Simulation summary

## LiSr4Al3N6 in #229
r²SCAN results
mean atomic volume: 18.0 A^3/atom

## RbInO2 in #166
r2SCAN+rVV10 results
mean atomic volume: 15.3 A^3/atom

## GdPtCu3Zn in R3m
r2SCAN+rVV10 results
mean atomic volume: 14.6 A^3/atom

## AgAuO2 in I41/amd
r2SCAN+rVV10 results
mean atomic volume: 15.5 A^3/atom